At the M06-SX level, neutral antisite Te on the Pb sublattice in langasite-type Pb3Mn3P2TeO14 (supercell of 46 atoms) (remark: not the ground state) shows a theoretical largest spacing between adjacent energy levels near the Fermi level of 3.300 eV, a theoretical HOMO-LUMO energy gap ΔEHL of 3.300 eV, a total spin moment per cell of 30 μB and a largest single-site spin moment (m_max) of 4.602 μB.

At the DFT-HSE06 level, a (010) film of MgNi5 (about 11 Å thick, with Pd for the outermost Ni) shows a density of states within about 0.2 eV of the Fermi energy of 0.257 states/eV per atom, a spin polarization P close to the Fermi level of 1.12 % and a largest single-site spin moment (m_max) of 0.894 μB.